acid dissociation [VO(O2)(H2O)4]⁺ ⇌ [VO(O2)(OH)(H2O)3] + H⁺ in water, ligand, in any protonation state: peroxide by ωB97M-V/C-PCM//B3LYP-D4 with no outer waters and a literature proton hydration energy (remark: the same calculation in ωB97M-V/SMD missed its lab check) => pKa at 25 °C -2.4
wurtzite AlN with Mg on 25% of the cation sites and Ge on 25% of the cation sites, stress-free, one quasi-random Al24Mg12Ge12N48 cell by r²SCAN+rVV10 (remark: this method missed its lab check) => electromechanical coupling kt² 5.5 %
gaseous Ta(NtBu)Cl⁺, doublet, cation of: (tert-butylimido)chlorotantalum by ωB97X-D3(BJ) => zero-point energy 3.504 eV
a-SiO2/a-InGaZnO4 interface with a nearby oxygen vacancy, distance to interface 1 = 1.3 Å, in a-InGaZnO4, neighbors 1 × Ga, 2 × In, EF − E_VBM(a-InGaZnO4) = 0, μ from the O2 molecule by DFT-r2SCAN (remark: one site in one model; not converged with the cell's size; a lower structure may be missing; not checked against measurements) => formation energy (charge +2) -0.02 eV
indium gallium zinc oxide [P2/m], Li_Zn center, cation-ordered cell, M = 1 μB at charge 0, M = 0 μB at charge -1 by HISS (remark: this method missed its lab check) => transition level above valence band (0/-1) 1.18 eV, transition level below conduction band (0/-1) 2.86 eV
the gas-phase dissociative electron attachment e⁻ + InMe(OMe)2 → In(OMe)2 + CH3⁻ by PBE0-D3(BJ)//ωB97X-D3(BJ) (remark: not checked against measurements) => thermochemical threshold energy at 0 K 2.55 eV
mono-F-terminated Si(100)-(2×1) (one F bonded to each dimer atom), etch step (*Si)2(*SiF)SiF + HF(g) → (*Si)(*SiF)SiF2 + *SiH (HF breaking the Si-Si back bond), 1.18 nm^2 surface supercell by ωB97M-V//r²SCAN+rVV10 (remark: r2SCAN+rVV10 missed its lab check on barriers) => activation barrier (from the adsorbed state) 1.73 eV, transition-state energy (relative to the separated reactants) 1.32 eV, reverse barrier 2.15 eV
Rh(CH2CHCH2)2 on CO/Rh(111) at a precoverage of 5.7 CO/nm², cell cross-section 1.57 nm^2 by RPBE//rev-vdW-DF2 (remark: the same calculation in rev-vdW-DF2 missed its lab check on clean surfaces) => formation energy (against Rh(s), CH4(g) and H2(g)) 7.46 eV
gaseous Zr(OEt)4, name: tetraethoxozirconium by ωB97X-D3(BJ) => zero-point energy 7.655 eV
ClF3 adsorbed on bare rutile-phase TiO2(110), coverage 0.87 per nm², reacted: split into F2Cl (on O) and F (on Ti), 1 Cl-F bond opened by HSE06-D3//r²SCAN+rVV10 (remark: not checked against measurements; depends on the slab's thickness; other products may be lower) => reactive adsorption energy from the gas (negative if exothermic) -1.79 eV
rhombohedral B13C2, r²SCAN geometry by DFT-PBEsol => mean Fermi velocity 3.68 ×10⁵ m/s
a-Al2O3 slab with 7.2 surface OH per nm², reaction Mo(CO)6 → Mo(CO)5* + CO at a full inhibitor layer of butanoic acid (bound by nPrCOOH + OH* → C4H7O2* + H2O; 4.5 per nm²), less one molecule per cell,, simulation cell cross-section 1.11 nm² by r²SCAN+rVV10 (remark: an unconfirmed saddle; one patch of a glass that a learned potential made; the reference layer relaxed to a lower form; the slab has a lower form) => Bader charge of the reacting O atom at the transition state -1.50 e, Bader charge of the reacting Mo atom at the transition state 1.44 e, Bader charge of the reacting C atom at the transition state 1.02 e
amorphous mixed oxide of indium, gallium and zinc in the atomic proportions 1:1:2, O atom (bonded to 1 In, 2 Ga and 1 Zn; to 1 In and 2 Ga without the defect; 3.02 Å from the defect) at interstitial H (charge -1; as H on metal; nearest metals Zn at 1.7 Å, In at 1.9 Å, Ga at 2.9 Å, Zn at 3.4 Å and Zn at 3.5 Å) by HSE06 on r²SCAN geometries (remark: such values missed their lab check; a learned potential made the glass; usually not the lowest form at this charge) => quadrupole coupling C_Q of ¹⁷O 3.48 MHz
atomic Si adsorbed on Si-terminated CoSi2(111) precovered with 16.1 Si per nm², cell cross-section 1.12 nm^2 by rev-vdW-DF2 => shortest bond from adsorbate Si to surface Si 2.51 Å
Pca2_1 HfO2 (101) slab in vacuum (8 cation layers), polar axis along c, under +3% biaxial strain, 1 OH⁻ adsorbed on the positive surface and 1 H⁺ on the negative surface per 39 Å² cell by r²SCAN+rVV10 (remark: not checked against measurements) => change from the bulk in the spacing between cation layers 1 and 2 (counted from the polarization's positive face) -25.5 %, change from the bulk in the spacing between cation layers 2 and 3 (counted from the polarization's positive face) 10.7 %, change from the bulk in the spacing between cation layers 3 and 4 (counted from the polarization's positive face) -3.2 %, change from the bulk in the spacing between cation layers 4 and 5 (counted from the polarization's positive face) 2.1 %, change from the bulk in the spacing between cation layers 5 and 6 (counted from the polarization's positive face) -2.5 %, change from the bulk in the spacing between cation layers 6 and 7 (counted from the polarization's positive face) 6.7 %
rutile TiO2 with 2 Ti replaced by Y and 1 oxygen vacancy in a supercell of 8 formula units, most energetically favorable configuration examined, (101) film epitaxially constrained to the MoO2 lattice, symmetry P1, ideal rutile parent-cell axes by r²SCAN+rVV10 (remark: not checked against measurements) => lattice constant a 4.668 Å, lattice constant b 4.857 Å, lattice constant c 3.133 Å, volume per formula unit 35.29 Å³, largest deviation of a cell angle from 90° 6.4 degrees
CO2 adsorbed on TiN(100) exposing both N and Ti atoms by rev-vdW-DF2 => zero-point energy change on adsorption 0.04 eV, net Bader charge on the adsorbate -0.52 e, work function change on adsorption (one adsorbate per 1.07 nm²) 0.87 eV, highest harmonic wavenumber of the adsorbate 1489 cm-1
Cu [Fm-3m], in compression along [100], other stresses relaxed by DFT-r2SCAN => transverse strain (perpendicular to the load and to [010], at 8% compressive strain) 4.0 %, transverse strain (perpendicular to the load and to [010], at 8.3% compressive strain) 4.2 %, transverse strain (perpendicular to the load and to [010], at 8.6% compressive strain) 4.4 %, transverse strain (perpendicular to the load and to [010], at 10% compressive strain) 5.2 %, transverse strain (perpendicular to the load and to [010], at 12% compressive strain) 6.5 %
a (110) superlattice of rutile TiO2 and SnO2, 1 and 3 cation planes in turn, stress-free by r²SCAN+rVV10 (remark: not checked against measurements) => energy relative to 0.25 rutile TiO2 + 0.75 rutile SnO2 60.2 meV per formula unit
isolated Ag atom on a suspended pristine 1T-HfS2 monolayer by rev-vdW-DF2 on r²SCAN+rVV10 geometries (remark: not checked against measurements; may not be converged) => barrier to pass through the sheet from where it lands 3.07 eV
gas-phase reaction PbH2 → Pb + H2 by ωB97M-V//PBE0-D3(BJ) (remark: not checked against measurements; spin-orbit coupling is treated only roughly) => reaction enthalpy at 298 K -40.9 kJ/mol, Gibbs energy of reaction at 298 K and 1 bar -61 kJ/mol, Gibbs energy of reaction at 500 K and 1 bar -76 kJ/mol, Gibbs energy of reaction at 700 K and 1 bar -91 kJ/mol
clean Ru(0001), tricarbonyl(1,3-cyclohexadiene)ruthenium adsorbed on a full inhibitor layer of bis(dimethylamino)dimethylsilane (bound by SiMe2(NMe2)2 → SiC6H17N2* + ½ H2; 1.9 per nm²), less one molecule per cell,, simulation cell cross-section 1.57 nm² by transition-state theory on r²SCAN+rVV10 (remark: not checked against measurements; with estimated vibrations) => Arrhenius activation energy of molecular desorption (250 °C) 3.87 eV, log10 of the prefactor of molecular desorption in s⁻¹ (250 °C) 20.9, log10 of the rate constant of molecular desorption in s⁻¹ (150 °C) -25.2, log10 of the rate constant of molecular desorption in s⁻¹ (250 °C) -16.4, log10 of the rate constant of molecular desorption in s⁻¹ (350 °C) -10.4
Mo(CH3C(CH2)(CH3)N)((CH3)3CN) adsorbed on Mo(110) by rev-vdW-DF2 (remark: a ligand is bound by another atom than usual) => net Bader charge on the adsorbate -1.99 e, work function change on adsorption (one adsorbate per 1.75 nm²) -0.99 eV, highest harmonic wavenumber of the adsorbate 3006 cm-1
perovskite phase of KNbO3, (001) film, -2% epitaxial strain, P4mm structure by DD-PBE0 on r²SCAN+rVV10 geometries (remark: not checked against measurements) => theoretical band gap 3.16 eV
Mo_2 adsorbed on Cl-covered α-cristobalite SiO2(101) (4.9 Cl/nm²), lowest total energy among the structures sampled, no cluster-surface reaction by rev-vdW-DF2 (remark: the same calculation in r2SCAN+rVV10 missed its lab check; rests on an intact structure that is metastable against reacting with the surface) => binding energy per atom against isolated adatoms (positive if bound) 2.15 eV, energy to detach one atom as an isolated adatom 4.31 eV, energy per atom relative to the bulk metal 4.37 eV, binding energy per atom against free atoms (positive if bound) 2.39 eV
3C-carborundum [F-43m], Ta_i center, q = +3, defect density 1×10²⁰ cm⁻³, without phonon-carrier scattering by HSE06 (partly with r²SCAN force constants) + T-matrix and Boltzmann transport (remark: the same calculation in r2SCAN missed its lab check on dopants that give free carriers; the defect's scattering is probably a little low; may not be converged in the phonon mesh; from a small supercell, whose images affect the defect strongly; rough, as a distortion around the defect is nearly unstable) => lattice thermal conductivity at 200 K 132 W/(m K), lattice thermal conductivity at 400 K 100 W/(m K), lattice thermal conductivity at 600 K 81.6 W/(m K)
gallium zinc oxide (amorphous, 1 Ga per 5 Zn), Zn atom (bonded to 3 O; 2.96 Å from the defect) at interstitial H (charge -1; as a hydroxyl; nearest metals Ga at 2.4 Å, Zn at 2.5 Å, Zn at 2.5 Å, Zn at 2.6 Å and Zn at 3.0 Å) by LAK on r²SCAN geometries (remark: such values missed their lab check; a learned potential made the glass; it may ionize in a larger cell; metals trap two of the electrons, and in HSE06 such forms are almost never as stable as charge +1; includes a lasting rearrangement of the glass) => quadrupole coupling C_Q of ⁶⁷Zn 55.2 MHz
gaseous Ir(EtCp)2⁻, anion of: bis(ethylcyclopentadienyl)iridium by ωB97M-V//ωB97X-D3(BJ) => ground-state spin multiplicity 1
a vacancy of O at the 180° domain wall on (010) in polar orthorhombic (Pca21) Hf0.5Zr0.5O2, with the tetragonal pattern reversed and the polar layers in register, which is locally Pbca, cations ordered in planes that alternate along c, charge +2, defect at (0.25, 0.75, 0.25) of the non-polar parent's cell, 3-fold O site, one defect per 53 Å² of wall by r²SCAN on r²SCAN+rVV10 geometries (remark: not checked against measurements; uncorrected for its images' field, which can attract the wall) => binding energy to the wall (positive if they attract) -0.001 eV, size of its energy difference between the two domains 0.000 eV
gaseous MoCl4I, name: tetrachloroiodomolybdenum by B2GP-PLYP-D3(BJ)//ωB97X-D3(BJ) (remark: not checked against measurements; a ground state's spin is unsure) => adiabatic ionization energy 8.53 eV
the gas-phase ion-pair formation e⁻ + SiMeBr → SiMe⁺ + Br⁻ + e⁻ by B2GP-PLYP-D3(BJ)//ωB97X-D3(BJ) (remark: not checked against measurements) => thermochemical threshold energy at 0 K 7.53 eV
platinum monosilicide [Pnma], Cl_Si center by RPBE (remark: not checked against measurements; the crystal distorts easily, so it may depend on the cell) => formation energy relative to that of Cl's most stable site (extreme Pt-rich limit, where a native defect costs no energy) 0.00 eV, formation energy relative to that of Cl's most stable site (extreme Si-rich limit, where a native defect costs no energy) 0.23 eV, formation energy relative to that of Cl's most stable site (chemical potentials midway between their two extremes) 0.00 eV